Calculated properties

Crystal  Space group  System  Theory  Remark  Result
α-Si₃N₄  -  C on the Si site, on the 6c site with 4 N neighbours at a mean 1.74 Å  r2SCAN with HSE06 band edges  -  zero phonon line (hole capture at charge -1) 4.40 eV; relaxation energy (hole capture at charge -1) 1.10 eV; mean phonon energy (hole capture at charge -1) 74 meV; lower bound on the Huang Rhys factor (hole capture at charge -1) 14.9; classical barrier to nonradiative capture (hole capture at charge -1) 2.48 eV; emission width at 300 K (hole capture at charge -1) 0.71 eV
O-transfer step from adsorbed CHCO to the W(110) surface, CHCO* → CHC* + O*  -  -  non-spin-polarized r2SCAN+rVV10//rev-vdW-DF2 in VASP  the same calculation in rev-vdW-DF2 missed its lab check; these minima needn't be the lowest  forward barrier from the local minimum just before the transition state 0.024 eV; reverse barrier from the local minimum just after the transition state 2.915 eV
InGaZnO₄  P2/m  native Ga interstitial, with its cations ordered, net spin 1 μB at charge +2 and 0 μB at charge +1, in a metastable form at charge +2  DD-r2SCAN + one-dimensional multiphonon theory with HSE06 coupling  one charge is never the lowest (negative U); the same atoms are lower as another defect; from an extrapolated curve; near or past the s-wave limit, so it only shows fast capture; such values missed their lab check badly, and real capture can be far faster  direct multiphonon capture cross-section at 300 K (electron capture at charge +2) 6e-12 cm²
dissociation of adsorbed OH into adsorbed H and O on Al-terminated RuAl(100)  -  -  harmonic transition-state theory on r2SCAN+rVV10//rev-vdW-DF2  the same calculation in rev-vdW-DF2 missed its lab check on barriers  log10 of the forward rate constant in s⁻¹ (200 °C) 3.5; log10 of the forward rate constant in s⁻¹ (300 °C) 5.1; log10 of the forward rate constant in s⁻¹ (400 °C) 6.2; log10 of the backward rate constant in s⁻¹ (300 °C, per site at unit coverages) 6.6
low-cristobalite SiO₂ (101) facet carrying trimethylsilyloxy groups at 2.4/nm² and OH at 2.4/nm²  -  F atom (in C5H2F6O2; bonded to C; one of 6 alike) of reacted hexafluoroacetylacetone (enol) (turned into C6H5F6O2 (with CH3 from the slab, on Si)), coverage 0.61 per nm²  PBEsol ΔSCF on r2SCAN+rVV10 geometries  not checked against measurements; one of several forms of this termination; other products may be lower  core-level F 1s binding-energy shift (relative to F bonded to C in gaseous Hhfac, 1.34 Å from its heavy neighbour) -1.43 eV
orthorhombic Ta₃N₅  -  H on the N site, on the 8f site with 3 Ta neighbours at a mean 2.01 Å  DD-RSH-CAM + a hydrogenic model with r2SCAN's band mass  -  transition level above valence band (+2/+1) 2.29 eV; transition level below conduction band (+2/+1) 0.01 eV; transition level above valence band (+1/0) 2.30 eV; transition level below conduction band (+1/0) 0.00 eV
211 MAX phase Nb₂AlC  -  averaged over orientations, single crystal with fully diffuse surfaces  r2SCAN + SOC + a Boltzmann size-effect model  not checked against measurements; its bulk resistivity comes from a calculation that missed its lab check  square-wire resistivity at 295 K (5 nm wide) 76.9 μΩ cm; square-wire resistivity at 295 K (10 nm wide) 52.5 μΩ cm; square-wire resistivity at 295 K (20 nm wide) 40.3 μΩ cm; square-wire resistivity at 295 K (50 nm wide) 33.2 μΩ cm
Ti₂CN  I4₁/amd  W interstitial migration, an ordered alloy  optB86b-vdW on r2SCAN geometries  not checked against measurements  migration barrier (along [100]) 1.16 eV; migration barrier (in all three dimensions) 1.41 eV; solution energy at the highest saddle (against bulk W) 11.40 eV; energy of the true interstitial above the lowest form, where it takes a host atom's site 0.10 eV; migration barrier as a true interstitial, never resting on a host atom's site 1.31 eV